DFT results

r2SCAN meta-GGA run on Ti₃Ir₄ (I4/mmm) finished: density of electronic states g(E) within roughly 0.2 eV on either side of the Fermi level = 0.928 states/eV per atom
HSE06 hybrid DFT run on ordered Hf₀.₅Zr₀.₅SiAs (P4mm), fixed HfZrGe₂As₂ cell finished: calculated VBM–CBM gap = 0.00 eV
rev-vdW-DF2 run on NbWSe₅ (P2₁/m), under biaxial strain of +2.4% in the (100) plane, other dimensions fixed finished: density of electronic states g(E) within roughly 0.4 eV on either side of the Fermi level = 0.233 states/eV per atom, elastic strain energy = 11.64 meV per atom, average in-plane stress (tensile positive) = 3.469 GPa
r2SCAN meta-GGA run on ZrRuSi (P6̄2m), uniaxial strain ∥ [112̄0]: +1.5% finished: mean ε_trans = -0.427 %
r2SCAN meta-GGA run on Na₂Ba₂UO₂S₄ (P1̄), (001)-plane biaxial strain: +1.5% finished: low-frequency dielectric constant = 12.1
DFT (PBEsol) run on ordered Ga₀.₄Sc₀.₆N (C2/m) finished: electron effective mass = 0.47 m_0
SevenNet-0 (machine-learned potential) run on Zn₆Te₅Se (C2/m) finished: volume = 23.2 A^3/atom
DFT (PBEsol) run on Sr₄PSbICl (P1) finished: orientationally averaged effective hole mass (harmonic average) = 0.481 m_0, relative energy E_rel (reference: P2/m ordering) = 4.102 meV per atom
SevenNet-0 (machine-learned potential) run on NbPt (Pmma), [001]–[100] shear strain: +4.5% finished: elastic strain energy = 4.037 meV per atom, τ = 1.699 GPa
r2SCAN meta-GGA run on Zn₂CdBe₄STe₆ (Cm) (remark: doubtful) finished: orientationally averaged effective hole mass (harmonic average) = 0.355 m_0
PET-MAD-S 1.6+D3(BJ) (machine-learned potential) run on LuTaO₄ (Cmc2₁), uniaxial strain ∥ [001]: +2% finished: elastic strain energy = 3.252 meV per atom, uniaxial stress σ (positive in tension) = 4.070 GPa
MACE-MPA-0 (machine-learned potential) run on RuAg2Cu3 (P3m1) finished: elastic stiffness constant C44 = 34.94 GPa, ν_VRH = 0.342, longitudinal wave velocity of the polycrystalline aggregate = 4.368 km/s, transverse sound velocity vt of the polycrystalline aggregate = 2.138 km/s, elastic-constant Debye temperature TD = 293.6 K